Q: What does HSE06+D3(BJ) give for SnS2 (space group P42/nmc)?
A: The average volume per atom is 24.8 Å³/atom.